DFT results

WC predicts that Sc3Se2S2 (C2/m) has a DOS near E$_F$ (about ±0.2 eV) of 0.296 states/eV per atom.

HSE12 predicts that the LaYSbO$_2$(100) surface (I4mm) (film thickness 3.9 Å) has a DOS near E$_F$ (about ±0.2 eV) of 0.334 states/eV per atom.

MS-PBEl gives ScPd$_2$In$_2$ (P-3m1) a DOS near E$_F$ (about ±0.2 eV) of 0.336 states/eV per atom.

r²SCAN predicts that the TiV$_6$Mn$_2$(100) surface (C2/m) (film thickness 13.2 Å) has a DOS near E$_F$ (about ±0.2 eV) of 1.089 states/eV per atom.

SG4 predicts that LaNb2Al4 (I4/mmm) has a DOS near E$_F$ (about ±0.2 eV) of 0.844 states/eV per atom.

HSE06 gives the Co(10-11) surface (P6/mmm) (film thickness 9.8 Å) (remark: doubtful: the cells may be in different spin or electronic states, so their differences needn't come from the stated change) a DOS near E$_F$ (about ±0.2 eV) of 0.269 states/eV per atom and a spin polarisation of the electronic states near the Fermi level of -10.50 %.

r2SCAN+SOC gives the Hf$_5$Pd$_3$(110) surface (P4/mmm) (film thickness 6.9 Å) a DOS near E$_F$ (about ±0.2 eV) of 1.064 states/eV per atom.

r2SCAN+rVV10 gives the (010) surface of FePt3Ni4 (Immm) (5.6 Å film) a DOS near E$_F$ (about ±0.2 eV) of 1.028 states/eV per atom and a highest spin magnetic moment among all atomic sites of 3.535 μ_B.

LDA predicts that Zr$_2$TaFe (P4mm) has a DOS near E$_F$ (about ±0.2 eV) of 1.115 states/eV per atom, a mean Fermi velocity ⟨v$_F$⟩ of 2.597 10⁵ m/s, a spin polarisation of the electronic states near the Fermi level of 1.78 % and a highest spin magnetic moment among all atomic sites of 0.776 μ_B.

HSE06 gives a thin (001)-oriented layer of Hf$_4$VC$_5$ (roughly 11 Å in thickness, a {100} face of the cubic parent, outermost carbon substituted with silicon) (remark: doubtful) a DOS near E$_F$ (about ±0.2 eV) of 0.364 states/eV per atom.

r²SCAN predicts that the Pt$_3$In$_8$Ga(111) surface (Pm-3m) (film thickness 11.1 Å) (remark: doubtful) has a DOS near E$_F$ (about ±0.2 eV) of 0.402 states/eV per atom.

LDA gives the SrNiGa$_3$(100) surface (I4mm) (film thickness 10.7 Å) (remark: doubtful) a DOS near E$_F$ (about ±0.2 eV) of 0.582 states/eV per atom.

TM predicts that the PdAl$_4$Si(110) surface (I4$_1$/amd) (film thickness 10.5 Å) (remark: doubtful) has a DOS near E$_F$ (about ±0.2 eV) of 0.352 states/eV per atom.

HSE06 predicts that Au$_4$In$_3$Sb$_3$ (P3m1) has a DOS near E$_F$ (about ±0.2 eV) of 0.326 states/eV per atom.

LDA (VWN) gives NiSe$_2$ (P-3m1) a DOS near E$_F$ (about ±0.2 eV) of 0.482 states/eV per atom and a mean Fermi velocity ⟨v$_F$⟩ of 5.002 10⁵ m/s.

HSE06 gives the Zr$_4$CrZn$_3$(110) surface (P4/mmm) (film thickness 9.3 Å) a DOS near E$_F$ (about ±0.2 eV) of 0.426 states/eV per atom, a spin polarisation of the electronic states near the Fermi level of -24.08 % and a highest spin magnetic moment among all atomic sites of 3.490 μ_B.